[r2SCAN] α-Al2O3 (R-3c), Ce on Al's site: distance from the Ce atom to its nearest neighbour, O (charge +1) = 2.06 Å, displacement of the Ce atom from the lattice site (charge +1) = 0.43 Å, distance from the Ce atom to its nearest neighbour, O (charge 0) = 2.12 Å, displacement of the Ce atom from the lattice site (charge 0) = 0.52 Å